{"compound": "AlTi2N", "space_group": "P63/mmc", "system": "biaxially strained by +0.75% in the (11-20) plane", "method": "MACE-MPA-0 (machine-learned potential)", "energy relative to the unstrained structure [meV atom⁻¹]": 1.690, "⟨σ_∥⟩ (tension positive) [GPa]": 2.692}
{"compound": "AlBa4", "space_group": "I4/m", "method": "PET-OMAD-S (machine-learned potential)", "arithmetic mean of the Voigt and Reuss shear moduli [GPa]": 7.20, "aggregate Young's modulus Y (VRH) [GPa]": 17.30, "elastic modulus C11 [GPa]": 14.26, "elastic modulus C12 [GPa]": 6.29, "elastic modulus C13 [GPa]": 5.27, "elastic modulus C33 [GPa]": 27.18}
{"compound": "RuMnGdGe2", "space_group": "I-4m2", "system": "biaxially strained by +1% in the (001) plane", "method": "PET-OMat-S (machine-learned potential)", "energy relative to the unstrained structure [meV atom⁻¹]": 1.658, "⟨σ_∥⟩ (tension positive) [GPa]": 1.493}
{"compound": "Bi2SnAgTe4", "space_group": "P2/m", "system": "at a pressure of 8 GPa", "method": "LAK", "computed E_gap [eV]": 0.00}
{"compound": "Au8Ge", "space_group": "I4/mmm", "method": "PET-MAD-S 1.6 (machine-learned potential)", "formation energy per atom [eV per atom]": 0.07}
{"compound": "Zn4Ru2Lu3", "space_group": "C2/m", "system": "lattice parameters set to La3Ru2Zn4 values", "method": "PBEsol", "bulk modulus K [GPa]": 30}
{"compound": "Cd2BaRb2S4", "space_group": "C2/m", "system": "lattice parameters set to Cs2BaCd2S4 values", "method": "r2SCAN", "CBM effective mass [mₑ]": 0.31}
{"compound": "Al7Au2Y3", "space_group": "R-3m", "method": "LDA", "near-Fermi-level density of states (DOS, window half-width ≈ 0.4 eV) [states/eV per atom]": 0.384}
{"compound": "InPO", "space_group": "C2/m", "method": "HSE06+D3(BJ)", "computed minimum vertical band gap [eV]": 1.919}
{"compound": "Cd2MgTe3", "space_group": "C2", "system": "+1.5% [100]/[010] shear strain", "method": "TASK", "CBM effective mass [mₑ]": 0.14}
{"compound": "Hf3Rh2PdAl3", "space_group": "P-62m", "system": "-1% biaxial strain in the (0001) plane", "method": "r2SCAN", "(0001) out-of-plane strain [%]": 1.589}
{"compound": "Mo3RuIrPt", "space_group": "Amm2", "system": "at 4 GPa", "method": "PBEsol", "near-Fermi-level density of states (DOS, window half-width ≈ 0.4 eV) [states/eV per atom]": 0.765}